First-principles data

formula  space group  system  functional  density of states within about 0.2 eV of the Fermi level [states/eV per atom]  energy relative to the unstrained cell [meV/atom]  mean in-plane stress, positive in tension [GPa]
antiperovskite Sc3InN  Pm-3m, #221  -1% biaxial strain in the (001) plane  PBEsol  0.452  3.042  -2.757